First-principles data

[r2SCAN] r-boron nitride, (011̄8) face (remark: may be polar): surface energy = 3.03 J/m²
[r2SCAN+rVV10] InGeSe (space group R3̄m, No. 166): magnetic moment = 0.00 μB per atom
[HSE06] Mg3N2 (space group Ia-3): volume = 12.2 Å³ per atom
[r2SCAN+rVV10] TlAl2As3 (space group Cc): shear modulus = 36 GPa, Young's modulus = 92 GPa
[r2SCAN+rVV10] NaInGeSe₄ (space group I4̄, No. 82), (100) face: surface energy = 0.54 J/m²
[r2SCAN] calcium monophosphide (CaP) (space group Fm3̄m, No. 225): formation energy = -0.82 eV per atom
[r2SCAN] PbBO₃ (space group R3̄c, No. 167) (remark: the magnetic order is undecided): largest atomic moment = 0.04 μB, magnetisation = 0.03 T, size of the spin polarisation at Fermi level = 18 %, lead of parallel spins over the best other order = 0.0 meV per magnetic atom
[r2SCAN+rVV10] Y2Ge2O7 (space group C2/m): shear modulus = 49 GPa, Young's modulus = 131 GPa